First-principles data

According to DFT-PBEsol, ZrAg (R$\bar{3}$m, #166) has a density ρ of 8.610 g/cc, a mean nearest-neighbour distance of 2.964 Å, a lattice parameter a of 2.964 Å, a c-axis lattice parameter of 15.14 Å and a shortest distance between silver and a neighbouring atom of 2.964 Å.
At the PBE+D3(BJ) level, AlBAs$_2$ (P$\bar{6}$m2, #187) shows a density ρ of 3.729 g/cc, a mean nearest-neighbour distance of 2.197 Å, a lattice parameter a of 3.805 Å and a ⟨d$_{NN}$⟩ (As site, 3-fold coordination) of 2.197 Å.